Computed values

a mean-field microkinetic model on RPBE//rev-vdW-DF2 (worse than guessing on published processes) run on thermal ALD growth of CoAl on aluminum/cobalt-terminated CoAl(110) from the cobalt amidinate Co(Me-amd)2 followed by AlH(CH3)2, doses: 10 Pa for 2 s then 100 Pa for 10 s, with 5 s purges, Me-amd: N,N'-dimethylacetamidinate (remark: this model missed its lab check; the model has no sink for the precursor's carbon, so any that stays limits growth; no growth of CoAl, with solid C favoured; that may be false, as this functional puts deposition too far uphill; the co-reactant alone keeps depositing its own metal; not yet steady) finished: net growth per cycle of aluminum at a deposition temperature of 300 °C = 0.63 atoms/nm², net growth per cycle of cobalt at a deposition temperature of 300 °C = 0.00 atoms/nm²
a mean-field microkinetic model on RPBE//rev-vdW-DF2 (worse than guessing on published processes) run on Al3Ta ALD (thermal, substrate: Al-terminated Al3Ta(110), pulse 1: Ta((CH3)3CN)(N(CH3)2)3, pulse 2: Al(C2H5)3), doses: 10 Pa for 2 s then 100 Pa for 10 s, with 5 s purges (remark: this model missed its lab check; growth from the precursor alone may be false; the model has no sink for the precursor's carbon, so any that stays limits growth; the cycles deposit an excess of the co-reactant's metal; the co-reactant alone keeps depositing its own metal) finished: net growth per cycle of aluminum at a deposition temperature of 300 °C = 5.8 atoms/nm², net growth per cycle of tantalum at a deposition temperature of 300 °C = 0.00 atoms/nm², net growth per cycle of aluminum at a deposition temperature of 400 °C = 8.9 atoms/nm², net growth per cycle of tantalum at a deposition temperature of 400 °C = 0.00 atoms/nm²
a mean-field microkinetic model on RPBE//rev-vdW-DF2 (worse than guessing on published processes) run on thermal ALD of CuAl2 on Al-terminated θ-CuAl2(001) from [CuCl]3, then Al(CH3)2Cl, then H2, doses: 10 Pa for 2 s then 100 Pa for 10 s then 100 Pa for 10 s, with 5 s purges (remark: this model missed its lab check; growth from the precursor alone may be false; saturation is unsure, as dense layers rebuild the surface; self-limited growth, off the film's composition) finished: net growth per cycle of aluminum at a deposition temperature of 100 °C = 0.00 atoms/nm², net growth per cycle of copper at a deposition temperature of 100 °C = 8.3 atoms/nm², net growth per cycle of aluminum at a deposition temperature of 200 °C = 0.25 atoms/nm², net growth per cycle of copper at a deposition temperature of 200 °C = 7.5 atoms/nm²
a mean-field microkinetic model on r2SCAN+rVV10//rev-vdW-DF2 (worse than guessing on published processes) run on thermal ALD of Al3Sc on Al/Sc-terminated Al3Sc(111) from ScCp3, then Al(C2H5)3, doses: 10 Pa for 2 s then 100 Pa for 10 s, with 5 s purges (remark: this model missed its lab check; the precursor already loosens a ligand as it lands; the model has no sink for the precursor's carbon, so any that stays limits growth; no growth of Al3Sc, with solid C favoured; that may be false, as this functional puts deposition too far uphill) finished: net growth per cycle of aluminum at a deposition temperature of 100 °C = 0.00 atoms/nm², net growth per cycle of scandium at a deposition temperature of 100 °C = 0.00 atoms/nm², net growth per cycle of aluminum at a deposition temperature of 200 °C = 0.00 atoms/nm², net growth per cycle of scandium at a deposition temperature of 200 °C = 0.00 atoms/nm², net growth per cycle of aluminum at a deposition temperature of 300 °C = 0.00 atoms/nm², net growth per cycle of scandium at a deposition temperature of 300 °C = 0.00 atoms/nm²
a mean-field microkinetic model on r2SCAN+rVV10//rev-vdW-DF2 (worse than guessing on published processes) run on thermal ALD of IrAl on Al/Ir-terminated IrAl(110) from Ir(C2H4)2Cp, then Al(CH3CH(CH2)CH3)3, doses: 10 Pa for 2 s then 100 Pa for 10 s, with 5 s purges (remark: this model missed its lab check; the model has no sink for the precursor's carbon, so any that stays limits growth; no growth of IrAl, with solid C favoured; that may be false, as this functional puts deposition too far uphill) finished: net growth per cycle of aluminum at a deposition temperature of 200 °C = 0.00 atoms/nm², net growth per cycle of iridium at a deposition temperature of 200 °C = 0.00 atoms/nm²
a mean-field microkinetic model on rev-vdW-DF2 (worse than guessing on published processes) run on thermally activated (plasma-free) ALD of Al3Ti on Al3Ti(110) with Al termination, exposures in the order TiI4, Al(CH3)2Cl, H2, doses: 10 Pa for 2 s then 100 Pa for 10 s then 100 Pa for 10 s, with 5 s purges (remark: this model missed its lab check; saturation is unsure, as dense layers rebuild the surface; no growth of Al3Ti, with solid TiC favoured; that may be false, as this functional puts deposition too far uphill) finished: net growth per cycle of aluminum at a deposition temperature of 200 °C = -0.071 atoms/nm², net growth per cycle of titanium at a deposition temperature of 200 °C = -0.023 atoms/nm²
a mean-field microkinetic model on r2SCAN+rVV10//rev-vdW-DF2 (worse than guessing on published processes) run on NiAl-on-NiAl(110) ALD (thermal, Al/Ni-terminated starting surface, Ni(CO)4 → Al(N(CH3)2)3 → H2), doses: 10 Pa for 2 s then 100 Pa for 10 s then 100 Pa for 10 s, with 5 s purges (remark: this model missed its lab check; growth from the precursor alone may be false; the model has no sink for the precursor's carbon, so any that stays limits growth; unlimited, CVD-like growth from an endless supply of gas, off the film's composition, with solid C favoured) finished: net growth per cycle of aluminum at a deposition temperature of 100 °C = 0.00 atoms/nm², net growth per cycle of nickel at a deposition temperature of 100 °C = 1.5 atoms/nm², net growth per cycle of aluminum at a deposition temperature of 200 °C = 1.1 atoms/nm², net growth per cycle of nickel at a deposition temperature of 200 °C = 150 atoms/nm²
a mean-field microkinetic model on optB88-vdW//rev-vdW-DF2 (worse than guessing on published processes) run on thermal ALD of TiAl on Al-terminated γ-TiAl(110) from Ti(N(CH3)2)3Cp, then Al(CH3CH(CH2)CH3)3, doses: 10 Pa for 2 s then 100 Pa for 10 s, with 5 s purges (remark: this model missed its lab check; the model has no sink for the precursor's carbon, so any that stays limits growth; saturation is unsure, as dense layers rebuild the surface; no growth of TiAl, with solid C favoured; that may be false, as this functional puts deposition too far uphill) finished: net growth per cycle of aluminum at a deposition temperature of 300 °C = 0.00 atoms/nm², net growth per cycle of titanium at a deposition temperature of 300 °C = 0.00 atoms/nm²
a mean-field microkinetic model on r2SCAN+rVV10//rev-vdW-DF2 (worse than guessing on published processes) run on thermal ALD of RuAl on Al-terminated RuAl(100) from Ru(dmbd)(CO)3, then Al(N(CH3)2)3, then H2, doses: 10 Pa for 2 s then 100 Pa for 10 s then 100 Pa for 10 s, with 5 s purges, dmbd: 2,3-dimethylbutadiene (remark: this model missed its lab check; growth from the precursor alone may be false; the model has no sink for the precursor's carbon, so any that stays limits growth; the cycles deposit an excess of the co-reactant's metal, with solid Al2O3 favoured; the co-reactant alone keeps depositing its own metal) finished: net growth per cycle of aluminum at a deposition temperature of 400 °C = 4.3 atoms/nm², net growth per cycle of ruthenium at a deposition temperature of 400 °C = 0.0059 atoms/nm²
a mean-field microkinetic model on optB88-vdW//rev-vdW-DF2 (worse than guessing on published processes) run on RhAl-on-RhAl(110) ALD (thermal, Al/Rh-terminated starting surface, RhCl3 → Al(N(CH3)2)3 → H2), doses: 10 Pa for 2 s then 100 Pa for 10 s then 100 Pa for 10 s, with 5 s purges (remark: this model missed its lab check; growth from the precursor alone may be false; saturation is unsure, as dense layers rebuild the surface; unlimited, CVD-like growth from an endless supply of gas) finished: net growth per cycle of aluminum at a deposition temperature of 400 °C = 3300 atoms/nm², net growth per cycle of rhodium at a deposition temperature of 400 °C = 3200 atoms/nm²